First-principles data

| formula | symmetry | measured | theory | result |
|---|---|---|---|---|
| BaMn2SbP | I4mm | - | HSE06 | computed band gap 0.82 eV |
| F4Si | I-43m | - | diffusion Monte Carlo on cohesion (with LDA's fixed nodes) | cohesive energy E_coh from diffusion quantum Monte Carlo 5.08 eV atom⁻¹ |
| In4N5Y | P3m1 | - | r2SCAN | formation energy -0.45 eV atom⁻¹ |
| AlGeZr6 | P-6m2 | - | r2SCAN | volume 20.9 Å³ per atom |
| perovskite LaO3Rh | - | band gap 1.35 eV | HSE06 | computed lowest direct bandgap 2.15 eV; computed E_g (with SOC) 2.14 eV |
| MnGeN2 | Pmc21 | MnGeN2 (MgGeN2 type, orthorhombic, Pna21): density 5.388 g/cm³ (calculated from unit cell) | r2SCAN | density ρ 5.52 g/cc; cohesive energy of the solid 4.56 eV atom⁻¹ |
| K2NiF4-type Ca2GeO4 | - | - | r2SCAN | bulk modulus B 155 GPa |
| CoSe4Y2 | Fd-3m | - | r2SCAN+rVV10 | site magnetic moment (max.) 2.45 Bohr magnetons; magnetisation μ_0M 0.00 T; magnetic energy difference ΔE = E_other − E_FM (lowest-energy other order) -16.3 meV per magnetic atom |
| Mg2O5Sc2 | P2_1/c | - | r2SCAN | formation energy -3.40 eV atom⁻¹ |
| B19N19S7Sb14Te14 | P3 | - | diffusion Monte Carlo on cohesion (with LDA's fixed nodes, against r2SCAN+rVV10) | diffusion Monte Carlo correction to the cohesive energy -0.16 eV atom⁻¹ |
| Mn2SiO4 | Fddd | - | r2SCAN+U+rVV10 | net magnetization 0.00 μB/atom |
| FeLa2NiSi2 | P-4m2 | - | r2SCAN | volume 20.3 Å³ per atom |
| BaMgTe4Ti | I-4 | - | r2SCAN+rVV10 | shear modulus 10 GPa; Young's modulus E 27 GPa |
| MgNpO6Ru | P-31c | - | r2SCAN | computed band gap 0.28 eV |
| BrCMgSc | P6_3mc | - | r2SCAN | bulk modulus B 79 GPa |
| AlCdF7Sr | Pccn | - | r2SCAN | computed lowest direct bandgap 5.73 eV |